According to r2SCAN+rVV10, C10H12IN3O [P-1] has a number of 2p electrons per nitrogen atom in filled states of 3.4, an occupied N 2p band center relative to the valence band maximum of -5.62 eV, a number of 5p electrons per iodine atom in filled states of 5.7 and an occupied I 5p band center relative to the valence band maximum of -0.29 eV.
According to r2SCAN+U, NiCr3(SO4)6 [R3] has a number of 3d electrons per nickel atom in filled states of 8.2, an occupied Ni 3d band center relative to the valence band maximum of -2.24 eV, a number of 3d electrons per chromium atom in filled states of 4.0, an occupied Cr 3d band center relative to the valence band maximum of -2.67 eV, a number of 3p electrons per sulfur atom in filled states of 1.2 and an occupied S 3p band center relative to the valence band maximum of -6.73 eV.
At the r²SCAN level, ordered Fe5Ga0.5Al2.5 [I422] shows a number of 3p electrons per aluminum atom in filled states of 2.6 and an occupied Al 3p band center relative to the Fermi level of -3.73 eV.
According to r²SCAN, CuAsTe [C2/m] has a number of 3d electrons per copper atom in filled states of 9.7, an occupied Cu 3d band center relative to the Fermi level of -2.91 eV, a number of 4s electrons per arsenic atom in filled states of 1.8, an occupied As 4s band center relative to the Fermi level of -10.31 eV, a number of 4p electrons per arsenic atom in filled states of 3.4 and an occupied As 4p band center relative to the Fermi level of -2.88 eV.
According to r²SCAN, RhPt3In [Cmcm] has a number of 4d electrons per rhodium atom in filled states of 8.3, an occupied Rh 4d band center relative to the Fermi level of -2.33 eV, a number of 5d electrons per platinum atom in filled states of 9.0, an occupied Pt 5d band center relative to the Fermi level of -3.32 eV, a number of 5s electrons per indium atom in filled states of 1.1 and an occupied In 5s band center relative to the Fermi level of -7.03 eV.
According to r²SCAN, Ba4La2Ti3Nb2O18 [R-3m] has a number of 3d electrons per titanium atom in filled states of 2.0, an occupied Ti 3d band center relative to the valence band maximum of -3.00 eV, a number of 4d electrons per niobium atom in filled states of 2.6, an occupied Nb 4d band center relative to the valence band maximum of -3.54 eV, a number of 2p electrons per oxygen atom in filled states of 5.0 and an occupied O 2p band center relative to the valence band maximum of -2.03 eV.
According to r²SCAN, Sc8Se [P-62m] has a number of 3d electrons per scandium atom in filled states of 1.9, an occupied Sc 3d band center relative to the Fermi level of -0.95 eV, a number of 4p electrons per selenium atom in filled states of 4.8 and an occupied Se 4p band center relative to the Fermi level of -5.02 eV.
According to r2SCAN+U, Cs2Co3RhF12 [C2/m] has a number of 2p electrons per fluorine atom in filled states of 5.7 and an occupied F 2p band center relative to the Fermi level of -4.30 eV.